[r2SCAN ΔSCF on r2SCAN+rVV10 geometries] clean h-La₂O₃(0001) surface, C atom (bonded to 3 H and C) of intact adsorbed acetic acid, coverage 0.83 per nm² (remark: not checked against measurements; at best metastable, as a reacted form is lower): initial-state C 1s binding energy shift with respect to C bound to 3 H and another C in gaseous AcOH = -0.88 eV
[r2SCAN ΔSCF on r2SCAN+rVV10 geometries] clean TiN(100) surface, C atom (bonded to 3 H and N) of intact adsorbed HNEtMe, coverage 0.86 per nm² (remark: not checked against measurements): initial-state part of the C 1s shift (relative to C bonded to 3 H and N in gaseous HNEtMe, after adding the adsorbate-free surface's work function) = 0.81 eV
[r2SCAN ΔSCF on r2SCAN+rVV10 geometries] bare Ir(111), C atom (bonded to H, 2 C and Ru; C-C 1.42 to 1.44 Å, C-Ru 2.24 Å; one of 5 alike) of intact adsorbed RuCp2, coverage 0.98 per nm² (remark: not checked against measurements; partly dissociated, with a bond stretched by over 18%; at best metastable, as a reacted form is lower): initial-state part of the C 1s shift (relative to C bonded to H, 2 C and Ru in gaseous RuCp2, after adding the adsorbate-free surface's work function) = 2.19 eV
[r2SCAN ΔSCF on r2SCAN+rVV10 geometries] bare Al(111), C atom (in CH3; bonded to 3 H, and to Al of the surface) of the adsorbed product of the step SiMe3* → SiMe2* + Me* (earlier: SiMe3(NMe2) dissociates at its bond to NMe2), coverage 0.91 per nm² (remark: not checked against measurements; the product may have lower forms): initial-state contribution to ΔE_B(C 1s), referred to the vacuum level by adding the adsorbate-free slab's work function, relative to the C site with one Si and 3 H neighbors in (CH3)3SiN(CH3)2(g) = 0.03 eV
[r2SCAN ΔSCF on r2SCAN+rVV10 geometries] Ru(0001), with a quarter layer of O in hcp hollows (2×2), C atom (bonded to 3 H and C; one of 3 alike) of intact adsorbed (3-aminopropyl)triethoxysilane, coverage 0.57 per nm² (remark: not checked against measurements): initial-state part of the C 1s shift (relative to C bonded to 3 H and C in gaseous APTES, after adding the adsorbate-free surface's work function) = 1.75 eV
[r2SCAN ΔSCF on r2SCAN+rVV10 geometries] clean anatase-TiO₂(101) slab, C atom (bonded to O, and to Ti of the surface) of intact adsorbed CO, coverage 0.86 per nm² (remark: not checked against measurements): initial-state component of the C 1s binding energy shift with respect to C bound to O in gaseous CO = 1.22 eV
[r2SCAN ΔSCF on r2SCAN+rVV10 geometries] adsorbate-free Pt (111) facet, C atom (bonded to H, 2 C and Hf; one of 5 alike) of intact adsorbed HfCp(NMe2)3, coverage 0.94 per nm² (remark: not checked against measurements): initial-state part of the C 1s shift (relative to C bonded to H, 2 C and Hf in gaseous HfCp(NMe2)3, after adding the adsorbate-free surface's work function) = 2.57 eV
[r2SCAN ΔSCF on r2SCAN+rVV10 geometries] adsorbate-free Ta (110) facet, C atom (in C2H5Ga; bonded to 3 H and C) of reacted GaEt3 (split into C2H5Ga (on Ta), C2H5 (on Ta), C2H4 (on Ta) and H (on Ta)), coverage 0.81 per nm² (remark: not checked against measurements; other products may be lower): initial-state part of the C 1s shift (relative to C bonded to 3 H and C in gaseous GaEt3, after adding the adsorbate-free surface's work function) = 1.13 eV
[r2SCAN ΔSCF on r2SCAN+rVV10 geometries] clean GaAs(110) surface, C atom (bonded to 2 H, O and C; one of 4 alike) of intact adsorbed Si(OEt)4, coverage 0.74 per nm² (remark: not checked against measurements): initial-state part of the C 1s shift (relative to C bonded to 2 H, O and C in gaseous Si(OEt)4) = 1.46 eV
[r2SCAN ΔSCF on r2SCAN+rVV10 geometries] bare Cu2O(111), C atom (in CH3; bonded to 3 H, and to O of the surface) of reacted AlMe2Cl (split into CH3AlCl (on Cu and O) and CH3O (with O from the slab, with no bond to the surface)), coverage 0.81 per nm² (remark: not checked against measurements; another termination may be more stable; the surface is metastable, as it has a lower form; other products may be lower): ground-state (initial-state) contribution to the C 1s CLS relative to C bonded to 3 H and Al in gas-phase AlMe2Cl = 2.89 eV
[r2SCAN ΔSCF on r2SCAN+rVV10 geometries] bare NiSi(010), in the setting Pnma, whose b is the shortest axis, C atom (bonded to N and 3 C) of intact adsorbed tBuNH2, coverage 0.89 per nm² (remark: not checked against measurements; the thin slab distorts; the surface is metastable, as it has a lower form): initial-state part of the C 1s shift (relative to C bonded to N and 3 C in gaseous tBuNH2, after adding the adsorbate-free surface's work function) = 2.22 eV
[r2SCAN ΔSCF on r2SCAN+rVV10 geometries] bare Ge(100), with buckled dimers (p(2×2)), C atom (bonded to O and Co; one of 5 alike) of intact adsorbed dicobalt hexacarbonyl tert-butylacetylene, coverage 0.78 per nm² (remark: not checked against measurements; partly dissociated, with a bond stretched by over 18%): initial-state part of the C 1s shift (relative to C bonded to O and Co in gaseous CCTBA, a mean over 6 such atoms) = 0.27 eV
[r2SCAN ΔSCF on r2SCAN+rVV10 geometries] bare NiAl(110), C atom (in a molecule with no bond to the surface; bonded to 3 H and N; C-N 1.45 Å; one of 2 alike) of intact adsorbed Ta(NMe2)5, coverage 1.08 per nm² (remark: not checked against measurements): initial-state part of the C 1s shift (relative to C bonded to 3 H and N in gaseous Ta(NMe2)5, after adding the adsorbate-free surface's work function) = 1.09 eV
[r2SCAN ΔSCF on r2SCAN+rVV10 geometries] bare monoclinic ZrO2(-111), C atom (in C12H10Co2O6; bonded to O and Co; one of 5 alike) of reacted dicobalt hexacarbonyl tert-butylacetylene (rearranged), coverage 0.75 per nm² (remark: not checked against measurements; other products may be lower): initial-state part of the C 1s shift (relative to C bonded to O and Co in gaseous CCTBA, a mean over 6 such atoms) = 0.73 eV